Computed values

Formula & Space group & Case & Theory & Remark & Result \\
\hline
cuprite (red copper oxide) & - & Cr_i defect, using elemental reference phases for the atomic chemical potentials & HSE06 hybrid DFT & a lower state may be missing; the guest may have taken a host atom's site; a hybrid suits this metal reservoir poorly; not checked against measurements & defect formation energy at mid-gap 1.85 eV; ground-state defect charge for E_F − E_V = E_g/2 1 e; ΔE_f(q = +2) with the Fermi energy at the VBM 0.48 eV; ΔE_f(q = +1) with the Fermi energy at the VBM 0.83 eV \\
zinc-blende InSb & F-43m & Hf on In's site, with the pure elements as reservoirs & rev-vdW-DF2 with HSE06 band edges & an unsure finite-size correction; not checked against measurements & defect formation energy at mid-gap 0.67 eV; ground-state defect charge for E_F − E_V = E_g/2 1 e \\
CuAu-I Ga0.5Al0.5As & - & Ru_i defect, ordered alloy, elemental reference states for all atomic chemical potentials & rev-vdW-DF2 with HSE06 band edges & a lower state may be missing; not checked against measurements & defect formation energy at mid-gap 2.79 eV; ground-state defect charge for E_F − E_V = E_g/2 1 e \\
ordered Ge0.25Si0.75 & P-4m2, no. 115 & K_i defect, ordered alloy, elemental reference states for all atomic chemical potentials & rev-vdW-DF2 with HSE06 band edges & a lower state may be missing; not checked against measurements & defect formation energy at mid-gap 3.55 eV; ground-state defect charge for E_F − E_V = E_g/2 1 e \\
wurtzite gallium mononitride & - & Y_Ga defect, using elemental reference phases for the atomic chemical potentials & HSE06 hybrid DFT & a hybrid suits this metal reservoir poorly; not checked against measurements & defect formation energy at mid-gap -0.88 eV; ground-state defect charge for E_F − E_V = E_g/2 0.00 e; ΔE_f(q = 0) with the Fermi energy at the VBM -0.88 eV \\
YAG (yttrium aluminium garnet) & - & In_Al defect, Wyckoff 16a site with 6 O neighbours, mean distance 1.92 Å, chemical potentials set to the elemental phases & HSE06 hybrid DFT & not checked against measurements & defect formation energy at mid-gap 4.39 eV; ground-state defect charge for E_F − E_V = E_g/2 0.00 e; ΔE_f(q = 0) with the Fermi energy at the VBM 4.39 eV \\
rhombohedral diantimony tritelluride & R-3m, no. 166 & B_i defect, using elemental reference phases for the atomic chemical potentials & rev-vdW-DF2 with HSE06 band edges & an unsure finite-size correction; a lower state may be missing; not checked against measurements & defect formation energy at mid-gap 2.30 eV; ground-state defect charge for E_F − E_V = E_g/2 1 e \\
wurtzite cadmium(II) selenide & P63mc, no. 186 & Li_Cd defect, using elemental reference phases for the atomic chemical potentials & HSE06 hybrid DFT & not checked against measurements & defect formation energy at mid-gap -0.13 eV; ground-state defect charge for E_F − E_V = E_g/2 -1 e; ΔE_f(q = +1) with the Fermi energy at the VBM 0.38 eV; ΔE_f(q = -1) with the Fermi energy at the VBM 0.66 eV \\
diamond cubic elemental silicon & - & Te_Si defect, using elemental reference phases for the atomic chemical potentials & rev-vdW-DF2 with HSE06 band edges & not checked against measurements & defect formation energy at mid-gap 1.81 eV; ground-state defect charge for E_F − E_V = E_g/2 1 e \\
β-Ga2O3 & C2/m & interstitial Ni, with the pure elements as reservoirs & HSE06 hybrid DFT & a lower state may be missing; a hybrid suits this metal reservoir poorly; not checked against measurements & defect formation energy at mid-gap 0.84 eV; ground-state defect charge for E_F − E_V = E_g/2 2 e; ΔE_f(q = +4) with the Fermi energy at the VBM -4.12 eV; ΔE_f(q = +3) with the Fermi energy at the VBM -3.79 eV; ΔE_f(q = +2) with the Fermi energy at the VBM -3.38 eV; ΔE_f(q = +1) with the Fermi energy at the VBM -0.76 eV \\
α-SnO & - & rhenium-for-tin substitution, μ$_i$ = μ$_i$(pure element) for every species & HSE06 hybrid DFT & an unsure finite-size correction; a hybrid suits this metal reservoir poorly; not checked against measurements & defect formation energy at mid-gap 3.20 eV; ground-state defect charge for E_F − E_V = E_g/2 0.00 e; ΔE_f(q = +1) with the Fermi energy at the VBM 3.11 eV; ΔE_f(q = 0) with the Fermi energy at the VBM 3.20 eV \\
cubic scandium sesquioxide & Ia-3, no. 206 & Mg_i defect, using elemental reference phases for the atomic chemical potentials & r²SCAN with HSE06 band edges & a lower state may be missing; not checked against measurements & defect formation energy at mid-gap -0.07 eV; ground-state defect charge for E_F − E_V = E_g/2 2 e \\
tetragonal barium metatitanate & P4mm, no. 99 & C_Ba defect, using elemental reference phases for the atomic chemical potentials & r²SCAN with HSE06 band edges & the perfect host is probably unstable at 0 K; not checked against measurements & defect formation energy at mid-gap 5.92 eV; ground-state defect charge for E_F − E_V = E_g/2 2 e \\
trigonal Te & P3121 & Cl on Te's site, with the pure elements as reservoirs & r²SCAN+rVV10 with HSE06 band edges & an unsure finite-size correction; not checked against measurements & defect formation energy at mid-gap -0.32 eV; ground-state defect charge for E_F − E_V = E_g/2 1 e \\
alpha-trisilicon tetranitride & - & Pd_i defect, using elemental reference phases for the atomic chemical potentials & r²SCAN with HSE06 band edges & a lower state may be missing; not checked against measurements & defect formation energy at mid-gap 2.74 eV; ground-state defect charge for E_F − E_V = E_g/2 0.00 e \\
zincblende boron monophosphide & F-43m, no. 216 & Ta_i defect, using elemental reference phases for the atomic chemical potentials & HSE06 hybrid DFT & a lower state may be missing; a hybrid suits this metal reservoir poorly; not checked against measurements & defect formation energy at mid-gap 7.00 eV; ground-state defect charge for E_F − E_V = E_g/2 1 e; ΔE_f(q = +2) with the Fermi energy at the VBM 5.89 eV; ΔE_f(q = +1) with the Fermi energy at the VBM 6.02 eV; ΔE_f(q = 0) with the Fermi energy at the VBM 7.18 eV; ΔE_f(q = -1) with the Fermi energy at the VBM 8.73 eV \\